Computed values

monoclinic SnSiO4 in P2, No. 3, ε_biax = +1% in the (001) plane | HSE06@PBE | calculated Eg^dir: 4.438 eV
rhombohedral SnSrSc2O6 in R3, No. 146 | MACE-MPA-0 (machine-learned potential) | C44: 57.32 GPa | Poisson's ratio νH in the Hill approximation: 0.299 | polycrystalline longitudinal sound velocity: 6.660 km s⁻¹ | polycrystalline transverse sound velocity: 3.567 km s⁻¹ | elastic-constant Debye temperature TD: 499.7 K
tetragonal NbVO4 in I-4m2, No. 119, ε_biax = -0.5% in the (001) plane | DFT-PBE | DOS near EF (about ±0.2 eV): 0.502 states/eV per atom | spin polarization ratio near the Fermi energy: 88.80 % | largest single-site spin moment (m_max): 1.643 Bohr magnetons
Ti in Fm-3m | DFT-PBEsol | calculated density: 4.789 g/cc | mean distance to the closest neighbouring atom: 2.863 Å | cell length a: 4.049 Å | shortest distance between titanium and a neighbouring atom: 2.863 Å [experiment: Ti (fcc, Fm-3m): a = 4.02 Å (film, nanostructure, nanocrystalline, initial growth stage, ion-beam sputtered); Ti (α (hcp), P63/mmc): density 4.54 g/cm³ (293 K)]
rutile-type zirconia | MACE-MPA-0 (machine-learned potential) | G_VRH: 86.14 GPa | Hill Young's modulus EH: 225.4 GPa | C11: 237.6 GPa | C12: 165.6 GPa | C13: 144.7 GPa | C33: 418.1 GPa [experiment: ZrO2 (monoclinic, P21/c): shear modulus 96 GPa (polycrystal, 298 K); ZrO2 (phase not stated): Young's modulus 200 GPa (ceramic, in tension)]
cubic Al4AsSb3 in P-43m, No. 215 | DFT-PBE | harmonic mean of the directional hole effective masses: 0.183 m_e | G_VRH: 32.01 GPa | Hill Young's modulus EH: 79.72 GPa | C11: 82.56 GPa | C12: 36.89 GPa
FeGa3 in P42/mnm, on the lattice of OsGa3 | DFT-r2SCAN | mean distance to the closest neighbouring atom: 2.463 Å | average distance from the Fe site to its 9 nearest neighbors: 2.566 Å
tetragonal AlGa2As3 in I-4m2, No. 119 | DFT-PBE (remark: doubtful) | ⟨ε∞⟩: 13.72
SnSi7C8 in P3m1, +0.8% biaxial strain in the (0001) plane | HSE06@PBE | calculated Eg^dir: 3.674 eV
monoclinic Al2Ga2InAs5 in Cm, No. 8, ε_biax = -1% in the (001) plane | DFT-PBE | conduction-band effective mass: 0.05 m_e
tetragonal gallium phosphate in I-4, No. 82 | MS2 | conduction-band effective mass: 0.55 m_e
rhombohedral InTlHg4Sr2 in R-3m, No. 166 | DFT-PBE | atomic volume: 29 A^3/atom
Pb2MnHgO4 in P4/mmm, at 7.5 GPa | DFT-PBE | cell length a: 3.675 Å | unit-cell parameter c: 9.159 Å | calculated density: 9.851 g/cc | mean distance to the closest neighbouring atom: 2.151 Å | distance from mercury to the closest atom in its first coordination shell: 2.662 Å | longest Hg–neighbour distance in the first coordination sphere: 2.662 Å
diamond cubic tin, under an applied pressure of 4 GPa | DFT-PBEsol | cell length a: 6.369 Å | calculated density: 6.105 g/cc | mean distance to the closest neighbouring atom: 2.758 Å | distance from tin to the closest atom in its first coordination shell: 2.758 Å | longest Sn–neighbour distance in the first coordination sphere: 2.758 Å | volumetric strain: -7.633 % [experiment: Sn (Fd-3m) at ambient pressure: a = 6.49 Å (293 K, semiconducting tin); Sn (α (grey tin), cubic, Fd-3m) at ambient pressure: density 5769 kg/m³, or 5.769 g/cm³]
tetragonal B3InP4 in P-4m2, No. 115 | GFN1-xTB (tight binding) | atomic volume: 15 A^3/atom
InGaAl2N4 in P-4m2 | MACE-MPA-0+D3(BJ) (machine-learned potential) | G_VRH: 90.95 GPa | Hill Young's modulus EH: 233.3 GPa | C11: 336.7 GPa | C12: 48.94 GPa | C13: 145.4 GPa | C33: 257.4 GPa
hexagonal strontium titanate in P63/mmc, No. 194, +2% [1-100] uniaxial strain | DFT-PBEsol | calculated VBM–CBM gap: 1.9 eV [experiment: unstrained SrTiO3 (cubic perovskite, Pm-3m): band gap 3.2 eV]
monoclinic ZnCdP2S6 in C2, No. 5 | HSE06@PBE | calculated Eg^dir: 3.487 eV
Ti2CSn MAX phase, ε_biax = +1.6% in the (0001) plane | WC | DOS near EF (about ±0.2 eV): 0.470 states/eV per atom | E(ε) − E(0): 7.584 meV/atom | ⟨σ∥⟩ (tension positive): 5.013 GPa
Zn2NCl, 2D slab | DFT-PBE (remark: doubtful) | ionisation energy: 4.0 eV
rhombohedral RuTiO3 in R3c, No. 161, -1% [0001] uniaxial strain | MACE-MPA-0 (machine-learned potential) | atomic volume: 10 A^3/atom
orthorhombic Ti2NbHfO8 in Cmm2, No. 35, under an applied pressure of 10 GPa | DFT-r2SCAN | calculated VBM–CBM gap: 0.0 eV
orthorhombic Ru2GeSi in Pmc21, No. 26 | WC (remark: doubtful: it includes the strain energy of another functional's geometry) | enthalpy of formation: -0.4 eV per atom
BaCaFeNbO6 in F-43m | revPBE | net spin moment: 0.5 μB per atom